Computed values

| Crystal | Space group | Case | Theory | Remark | Workfunction [eV] | experiment |
|---|---|---|---|---|---|---|
| SnScSbTe4 | - | neutral Te monovacancy (next to 3 Sb) in a sheet, 28-atom cell | HSE06 | doubtful | 4.24 | - |
| (001)-oriented alpha-ZrSi surface | Pnma, No. 62 | 7.9 Å film | r2SCAN | - | 3.92 | - |
| (11-20)-oriented AuCu2 surface | P-3m1, No. 164 | 5.4 Å film | PBE+D3(BJ) | - | 4.71 | - |
| (110)-oriented TaNiSi surface | F-43m, No. 216 | 7.9 Å film | PBEsol | - | 4.91 | - |
| OsSb2 | - | film with its surfaces parallel to the (100) planes, about 9 Å thick | r2SCAN | - | 4.66 | - |
| BSb | - | neutral B monovacancy in a sheet, 32-atom cell | PBE | - | 4.71 | - |
| BaSi2 | - | film with its surfaces parallel to the (11-20) planes, about 10 Å thick | PBE | - | 3.03 | - |
| ordered W0.5Mo0.5 | - | film with its surfaces parallel to the (100) planes, about 8 Å thick, with Nb for the outermost Mo | PBEsol | - | 4.02 | - |
| β-MoSi2 | P6222 | (0001) surface, 6.6 Å film | PBEsol | - | 4.28 | MoSi2 (I4/mmm): work function 4.5 eV (approximate mid-value of reported values) |
| (0001)-oriented C40 TaSi2 surface | P6422, No. 181 | 10.9 Å film | PBE | - | 4.35 | TaSi2 (P6222): work function 4.71 eV (298 K) |
| Ru2FeSi | Fm-3m | (110) surface, 8.3 Å film | PBE | - | 4.74 | - |
| (001)-oriented RuPd2NiGe2 surface | P-4m2, No. 115 | 13.0 Å film | LDA | - | 4.86 | - |
| (10-10)-oriented hcp Al surface | - | 12.4 Å film | PBEsol | - | 4.33 | Al (fcc, Fm-3m): work function 4.2 eV (photoelectric) |
| (001)-oriented AuCuSn2 surface | Pnnm, No. 58 | 6.4 Å film | PBEsol | - | 4.54 | - |
| ZrSnS2Se2 | Pm, No. 6 | ultrathin sheet, 1 layer | LDA | doubtful | 6.42 | - |
| VNiSi | F-43m | (110) surface, 5.7 Å film | PBEsol | - | 4.73 | - |
| RbC8 | P6/mmm | (10-10) surface, 17.1 Å film | LDA | - | 3.29 | - |
| BiSbSeTe2 | - | Pb atom occupying a Bi lattice site in a sheet, 1 in 4 | LDA | - | 5.33 | - |
| Au | - | film with its surfaces parallel to the (111) planes, about 12 Å thick | LDA | - | 5.64 | - |
| ZrTe2 | P-3m1, No. 164 | ultrathin sheet, 2 layers | LDA | - | 5.13 | - |
| (010)-oriented PtPdSi2 surface | Pmc21, No. 26 | 18.2 Å film | PBEsol | - | 4.86 | - |
| (11-20)-oriented gamma-MoC surface | P-6m2, No. 187 | 7.3 Å film | PBEsol | - | 4.32 | MoC (phase not stated): work function 3.8 eV |
| (110)-oriented AgCuAl2 surface | Pmmm, No. 47 | 4.1 Å film | LDA | - | 4.43 | - |
| (110)-oriented AlCu surface | P4/mmm, No. 123 | 9.8 Å film | PBE | - | 4.44 | - |